When YMoC2 in P63/mmc, hexagonal is calculated with LDA (remark: doubtful: it includes the strain energy of another functional's geometry), the formation energy is -0.28 eV/atom.
When GaAl3As3Sb in Pmm2, orthorhombic is calculated with r²SCAN, the formation energy is -0.47 eV/atom.
We ran PBEsol on ordered CuS0.5Te0.5 in R3m, rhombohedral and found that its formation energy is -0.09 eV/atom.
We ran r²SCAN on SrLiCu2 in R-3m, rhombohedral and found that its formation energy is -0.01 eV/atom.
We ran BEEF-vdW on Fr3LaF6 in I4/m, tetragonal and found that its formation energy is -3.39 eV/atom.
When Mg2HfTiO6 in R3, rhombohedral is calculated with HSE06, the formation energy is -3.16 eV/atom.
We ran BLYP on Mg2HgGe in Fm-3m and found that its formation energy is -0.18 eV/atom.
We ran r²SCAN on Mg3HgS2Se2 in Pmm2, orthorhombic and found that its formation energy is -1.22 eV/atom.
We ran OFR2 on CrTiSi3C5 in P3m1, trigonal and found that its formation energy is -0.06 eV/atom.
We ran PET-OMAD-S (machine-learned potential) on Al2Se5 in I4/m, tetragonal and found that its formation energy is -0.56 eV/atom.
We ran HSE06 on stannite Ag2ZnGeS4 and found that its formation energy is -0.47 eV/atom. Experimentally, Ag2ZnGeS4 (phase not stated) has a formation enthalpy of -449.2 kJ/mol, or -0.582 eV/atom (298.15 K, from equilibrium with GeS, GeS2 and ZnS, extrapolated from about 500 K, EMF of galvanic cells).
We ran PBEsol on V4CuRe3As4 in I4mm, tetragonal and found that its formation energy is -0.07 eV/atom.
When Al3GaPAsSb2 in Amm2, orthorhombic is calculated with PBEsol, the formation energy is -0.23 eV/atom.
When Hg6S2Te3Se in Cm, monoclinic is calculated with PBEsol, the formation energy is -0.14 eV/atom.
When Zr2NbRh in P4/mmm, tetragonal is calculated with PBEsol, the formation energy is -0.39 eV/atom.
When Na2LiInI4 in I4/mmm, tetragonal is calculated with PBEsol, the formation energy is -1.17 eV/atom.
We ran PET-OMAD-S (machine-learned potential) on ordered W0.8Mo0.2 in C2/m, monoclinic and found that its formation energy is 0.00 eV/atom.
When TiZr3SSe7 in P3m1 is calculated with rVV10, the formation energy is -1.29 eV/atom.
We ran RPA@r2SCAN on K2TeBr4 in I4/mmm and found that its formation energy is -1.35 eV/atom.
We ran PBEsol on Ta2NbGa2 in P4/mbm and found that its formation energy is -0.33 eV/atom.
We ran PET-MAD-S 1.6 (machine-learned potential) on LiBaN in P42/mmc and found that its formation energy is -0.54 eV/atom.
We ran r²SCAN on Cd3PFI2 in Pm and found that its formation energy is -0.88 eV/atom.
We ran r²SCAN on B2AlP2As in I-4m2, tetragonal and found that its formation energy is -0.26 eV/atom.
When Hf3TaCN3 in Immm, orthorhombic is calculated with r²SCAN, the formation energy is -1.56 eV/atom.
When CuNiSb in P4/nmm, tetragonal is calculated with LDA (remark: doubtful: it includes the strain energy of another functional's geometry), the formation energy is -0.03 eV/atom.
When GaAl3PSb3 in Cm is calculated with rMS-RPBEl, the formation energy is -0.22 eV/atom.
We ran LDA on CoPtSi in F-43m, cubic and found that its formation energy is -0.58 eV/atom.
When CuAu-ordered Ga0.5Al0.5As is calculated with RPA@r2SCAN, the formation energy is -0.55 eV/atom.
When Hg3SnSeTe3 in P4/mmm, tetragonal is calculated with OFR2, the formation energy is -0.12 eV/atom.
We ran r2SCAN+rVV10 on MgCdNb2S7 in C2 (remark: doubtful: it includes the strain energy of another functional's geometry) and found that its formation energy is -0.94 eV/atom.
We ran TPSS on HfNbF6 in Fm-3m (remark: doubtful: it includes the strain energy of another functional's geometry) and found that its formation energy is -2.93 eV/atom.
When ScNb2Si2 in P4/mbm, tetragonal is calculated with r2SCAN+SOC, the formation energy is -0.77 eV/atom.